Simulation summary

Compound; Space group; Method; Density of states within about 0.2 eV of the Fermi level [states/eV per atom]
Lu₂ScZrP₄; P2/m, #10; optB88-vdW; 0.221